Within LAK on r2SCAN geometries, an O atom (neighbours Ga at 1.89 Å (which has 5 O), In at 2.18 Å (6 O), In at 2.24 Å (5 O), In at 2.26 Å (6 O); 3.58 Å from the defect) at an O vacancy holding one H (charge 0; as H on metal; the missing O was bonded to 2 In and 2 Ga; nearest metals In at 1.8 Å, Ga at 2.1 Å, In at 2.5 Å, Ga at 2.9 Å and In at 3.0 Å) in amorphous In-Ga oxide (In:Ga = 2:1) (remark: not checked against measurements; a learned potential made the glass; it may ionize in a larger cell; this form is never the stable one in HSE06) is found to have a one-third of the trace of the ¹⁷O hyperfine tensor of -49.6 MHz, an oxygen-17 principal hyperfine parameter A of smallest magnitude of -40.4 MHz, an intermediate-magnitude principal value of the ¹⁷O hyperfine tensor of -40.5 MHz and a ¹⁷O hyperfine principal value (largest in magnitude) of -67.9 MHz.

Within r²SCAN, an O atom (neighbours Zn at 2.15 Å (which has 4 O), In at 2.15 Å (6 O), In at 2.17 Å (5 O), In at 2.31 Å (3 O), Zn at 2.39 Å (5 O); 4.4 Å from the defect) at an O vacancy holding one H (charge 0; as H on metal; the missing O was bonded to 1 In, 1 Ga and 1 Zn; nearest metals Ga at 2.0 Å, In at 2.1 Å, Zn at 2.5 Å, Zn at 3.3 Å and Zn at 3.7 Å) in amorphous phase of In-Ga-Zn-O with 5:1:6 cation stoichiometry (remark: not checked against measurements; a learned potential made the glass; it may ionize in a larger cell; this form is never the stable one in HSE06) is found to have a one-third of the trace of the ¹⁷O hyperfine tensor of -46.5 MHz, an oxygen-17 principal hyperfine parameter A of smallest magnitude of -35.2 MHz, an intermediate-magnitude principal value of the ¹⁷O hyperfine tensor of -35.3 MHz and a ¹⁷O hyperfine principal value (largest in magnitude) of -69.2 MHz.

Within HSE06 on r2SCAN geometries, an O atom (neighbours Ga at 1.86 Å (which has 4 O), Ga at 1.87 Å (3 O), Zn at 1.96 Å (5 O); 3.31 Å from the defect) at an O vacancy holding one H (charge 0; as H on metal; the missing O was bonded to 1 In, 1 Ga and 1 Zn; nearest metals Ga at 2.1 Å, Zn at 2.2 Å, In at 2.2 Å, Zn at 3.3 Å and Zn at 3.5 Å) in amorphous phase of In-Ga-Zn-O with 1:3:6 cation stoichiometry (remark: not checked against measurements; a learned potential made the glass; it may ionize in a larger cell; this form is never the stable one in HSE06) is found to have a one-third of the trace of the ¹⁷O hyperfine tensor of -84.0 MHz, an oxygen-17 principal hyperfine parameter A of smallest magnitude of -75.0 MHz, an intermediate-magnitude principal value of the ¹⁷O hyperfine tensor of -76.0 MHz and a ¹⁷O hyperfine principal value (largest in magnitude) of -101 MHz.

Within HSE06 on r2SCAN geometries, an O atom (neighbours Ga at 1.86 Å (which has 4 O), Ga at 1.97 Å (4 O), Ga at 2.07 Å (5 O); 1.7 Å from the defect) at an O vacancy holding one H (charge 0; as H on metal; the missing O was bonded to 4 Ga; nearest metals Ga at 1.7 Å, Ga at 2.0 Å, Ga at 2.1 Å, Ga at 2.1 Å and Ga at 3.3 Å) in amorphous indium-gallium oxide (1:2 In:Ga) (remark: not checked against measurements; a learned potential made the glass; this form is never the stable one in HSE06) is found to have a one-third of the trace of the ¹⁷O hyperfine tensor of -77.0 MHz, an oxygen-17 principal hyperfine parameter A of smallest magnitude of -60.0 MHz, an intermediate-magnitude principal value of the ¹⁷O hyperfine tensor of -61.0 MHz and a ¹⁷O hyperfine principal value (largest in magnitude) of -109 MHz.

An O atom (neighbours Zn at 1.87 Å (which has 3 O), Zn at 1.95 Å (3 O), Zn at 1.98 Å (4 O); 3.16 Å from the defect) at an O vacancy with one H 2.0 Å away (charge 0; as H on metal; the missing O was bonded to 4 Zn; the metals nearest to the vacant site are Zn at 1.9 Å, Zn at 1.9 Å, Zn at 2.3 Å, Zn at 2.4 Å and Zn at 3.4 Å) in amorphous In-Zn oxide (In:Zn = 1:5) was studied in LAK on r2SCAN geometries (remark: not checked against measurements; a learned potential made the glass; it may ionize in a larger cell; this form is never the stable one in HSE06), where its one-third of the trace of the ¹⁷O hyperfine tensor equals -71.8 MHz, its oxygen-17 principal hyperfine parameter A of smallest magnitude equals -60.6 MHz, its intermediate-magnitude principal value of the ¹⁷O hyperfine tensor equals -61.0 MHz and its ¹⁷O hyperfine principal value (largest in magnitude) equals -93.8 MHz.

Within HSE06 on r2SCAN geometries, an O atom (neighbours Zn at 2.00 Å (which has 4 O), Zn at 2.02 Å (4 O), In at 2.20 Å (5 O), Zn at 2.20 Å (5 O); 3.04 Å from the defect) at an O vacancy holding one H (charge 0; as H on metal; the missing O was bonded to 1 In and 3 Zn; nearest metals Zn at 1.6 Å, In at 2.1 Å, Zn at 2.1 Å, Zn at 2.1 Å and Zn at 3.1 Å) in amorphous indium-zinc oxide (1:3 In:Zn) (remark: not checked against measurements; a learned potential made the glass; it may ionize in a larger cell; this form is never the stable one in HSE06) is found to have a one-third of the trace of the ¹⁷O hyperfine tensor of -54.6 MHz, an oxygen-17 principal hyperfine parameter A of smallest magnitude of -42.3 MHz, an intermediate-magnitude principal value of the ¹⁷O hyperfine tensor of -42.9 MHz and a ¹⁷O hyperfine principal value (largest in magnitude) of -78.7 MHz.

Within LAK on r2SCAN geometries, an O atom (neighbours Ga at 1.98 Å (which has 5 O), Ga at 2.05 Å (4 O), In at 2.08 Å (3 O); 2.33 Å from the defect) at an O vacancy with one H 2.5 Å away (charge 0; as H on metal; the missing O was bonded to 1 In, 1 Ga and 1 Zn; the metals nearest to the vacant site are In at 2.0 Å, Zn at 2.2 Å, In at 2.6 Å, Ga at 3.1 Å and Zn at 3.1 Å) in underdense amorphous InGaZnO4 of density 5.24 g/cm³ (remark: not checked against measurements; a learned potential made the glass; this form is never the stable one in HSE06) is found to have a one-third of the trace of the ¹⁷O hyperfine tensor of -22.4 MHz, an oxygen-17 principal hyperfine parameter A of smallest magnitude of -11.7 MHz, an intermediate-magnitude principal value of the ¹⁷O hyperfine tensor of -12.1 MHz and a ¹⁷O hyperfine principal value (largest in magnitude) of -43.5 MHz.

An O atom (neighbours Ga at 1.83 Å (which has 3 O), Ga at 1.89 Å (3 O), Ga at 2.01 Å (6 O); 2.16 Å from the defect) at an O vacancy with one H 2.9 Å away (charge 0; as H on metal; the missing O was bonded to 3 Ga; the metals nearest to the vacant site are Ga at 1.4 Å, Ga at 1.8 Å, Ga at 2.6 Å, Ga at 3.4 Å and Ga at 3.5 Å) in amorphous Ga2O3 was studied in LAK on r2SCAN geometries (remark: not checked against measurements; a learned potential made the glass; this form is never the stable one in HSE06), where its one-third of the trace of the ¹⁷O hyperfine tensor equals -45.8 MHz, its oxygen-17 principal hyperfine parameter A of smallest magnitude equals -32.6 MHz, its intermediate-magnitude principal value of the ¹⁷O hyperfine tensor equals -32.8 MHz and its ¹⁷O hyperfine principal value (largest in magnitude) equals -72.1 MHz.

An O atom (neighbours Ga at 1.83 Å (which has 3 O), Zn at 1.99 Å (4 O), Zn at 2.20 Å (5 O), Zn at 2.21 Å (5 O); 2.95 Å from the defect) at an O vacancy with one H 3.4 Å away (charge 0; as H on metal; the missing O was bonded to 1 Ga and 3 Zn; the metals nearest to the vacant site are Ga at 1.6 Å, Zn at 1.9 Å, Zn at 2.4 Å, Zn at 2.5 Å and Zn at 3.3 Å) in amorphous gallium-zinc oxide (1:5 Ga:Zn) was studied in r²SCAN (remark: not checked against measurements; a learned potential made the glass; the structure isn't a minimum in HSE06; this form is never the stable one in HSE06), where its one-third of the trace of the ¹⁷O hyperfine tensor equals -39.2 MHz, its oxygen-17 principal hyperfine parameter A of smallest magnitude equals -25.7 MHz, its intermediate-magnitude principal value of the ¹⁷O hyperfine tensor equals -25.8 MHz and its ¹⁷O hyperfine principal value (largest in magnitude) equals -66.1 MHz.

Within r²SCAN, an O atom (neighbours Ga at 2.07 Å (which has 5 O), In at 2.17 Å (6 O), In at 2.20 Å (6 O), In at 2.34 Å (4 O); 4.18 Å from the defect) at an O vacancy holding one H (charge 0; as H on metal; the missing O was bonded to 1 In and 2 Ga; nearest metals In at 2.1 Å, Ga at 2.1 Å, Ga at 2.2 Å, Ga at 3.1 Å and In at 3.4 Å) in amorphous indium-gallium oxide (1:1 In:Ga) (remark: not checked against measurements; a learned potential made the glass; this form is never the stable one in HSE06) is found to have a one-third of the trace of the ¹⁷O hyperfine tensor of -81.0 MHz, an oxygen-17 principal hyperfine parameter A of smallest magnitude of -70.0 MHz, an intermediate-magnitude principal value of the ¹⁷O hyperfine tensor of -70.0 MHz and a ¹⁷O hyperfine principal value (largest in magnitude) of -103 MHz.

Within r²SCAN, an O atom (neighbours Ga at 1.86 Å (which has 4 O), Ga at 1.86 Å (3 O), Zn at 2.01 Å (4 O); 2.89 Å from the defect) at an O vacancy holding one H (charge 0; as H on metal; the missing O was bonded to 2 Ga and 1 Zn; nearest metals Ga at 1.8 Å, Ga at 1.8 Å, Ga at 3.5 Å, Zn at 3.6 Å and Zn at 3.6 Å) in amorphous Ga-Zn oxide (Ga:Zn = 1:1) (remark: not checked against measurements; a learned potential made the glass; this form is never the stable one in HSE06) is found to have a one-third of the trace of the ¹⁷O hyperfine tensor of -86.0 MHz, an oxygen-17 principal hyperfine parameter A of smallest magnitude of -72.0 MHz, an intermediate-magnitude principal value of the ¹⁷O hyperfine tensor of -73.0 MHz and a ¹⁷O hyperfine principal value (largest in magnitude) of -113 MHz.

An O atom (neighbours In at 2.14 Å (which has 5 O), In at 2.23 Å (6 O), In at 2.30 Å (6 O), In at 2.33 Å (4 O); 2.84 Å from the defect) at an O vacancy with one H 3.3 Å away (charge 0; as H on metal; the missing O was bonded to 1 In and 2 Zn; the metals nearest to the vacant site are In at 2.0 Å, In at 2.0 Å, In at 2.6 Å, In at 2.7 Å and In at 3.8 Å) in amorphous In-Zn oxide (In:Zn = 2:1) was studied in LAK on r2SCAN geometries (remark: not checked against measurements; a learned potential made the glass; it may ionize in a larger cell; this form is never the stable one in HSE06), where its one-third of the trace of the ¹⁷O hyperfine tensor equals -53.1 MHz, its oxygen-17 principal hyperfine parameter A of smallest magnitude equals -44.1 MHz, its intermediate-magnitude principal value of the ¹⁷O hyperfine tensor equals -44.3 MHz and its ¹⁷O hyperfine principal value (largest in magnitude) equals -70.9 MHz.